Simulation summary

- Li3As (space group No. 194), (0001) slab, slab thickness = 3.9 Å: HSE06 hybrid DFT electron affinity χ 1.69 eV
- TlPbCsBr6 (space group No. 149), (11-20) slab, slab thickness = 3.8 Å: PBEsol+D3(BJ) electron affinity χ 4.41 eV
- GaAuS2 (space group No. 9), (010) slab, slab thickness = 4.2 Å: rev-vdW-DF2 electron affinity χ 4.09 eV
- Sn2CaRb2Se4 (space group No. 12), (100) slab, slab thickness = 7.7 Å: DFT-LDA electron affinity χ 3.40 eV
- RbNaO (space group P4/nmm), (100) surface, 6.1 Å film: r2SCAN meta-GGA electron affinity χ 1.29 eV
- GaTeSiAs (space group P3m1), sheet, 4 layers: GAM (remark: doubtful) electron affinity χ 4.85 eV
- V2NiO6 (space group No. 15), (001) slab, slab thickness = 10.6 Å: HSE06 hybrid DFT electron affinity χ 5.27 eV
- HgZrS2 (space group No. 166), (11-20) slab, slab thickness = 3.6 Å: BLYP electron affinity χ 4.09 eV
- SrSn2Te3 (space group Pmc21), (110) surface, 8.0 Å film: DFT (PBEsol) electron affinity χ 3.53 eV
- LiCl (space group No. 136), (001) slab, slab thickness = 11.8 Å: DFT-LDA electron affinity χ 2.05 eV
- TlKSe2 (space group No. 140), (101) slab, slab thickness = 13.2 Å: DFT (PBEsol) electron affinity χ 3.71 eV
- MgSbSe2Br, (110)-oriented slab, thickness ≈ 11 Å, indices referred to the ordered cell, I substituted for the outermost Br: DFT-LDA electron affinity χ 4.43 eV
- CsHO (space group No. 62), (100) slab, slab thickness = 8.8 Å: r2SCAN meta-GGA electron affinity χ 0.42 eV
- Bi2Se2Te, substitutional sulfur impurity at the selenium site (S(Se)) (3-fold site) in a sheet, 7.14% S-doped: HSE06 hybrid DFT (remark: doubtful) electron affinity χ 4.43 eV
- LuYS3 (space group No. 63), (110) slab, slab thickness = 3.6 Å: DFT (PBEsol) electron affinity χ 4.50 eV
- InGaP2 (space group Cm), (010) surface, 10.0 Å film: mTASK electron affinity χ 3.39 eV